compound & theory & result \\
\hline
cubic Si(110)/palmierite-type Ba3P2O8(0001) stack & r2SCAN+rVV10 & ideal work of separation (W_sep) 0.226 J/m^2; d_min (film–substrate) 3.55 Å; dipole-induced potential shift at the interface 0.811 eV \\
Ca5Ge3/Si(111) stack & r2SCAN with HSE06 band edges & electron injection barrier 0.709 eV; hole injection barrier 0.410 eV \\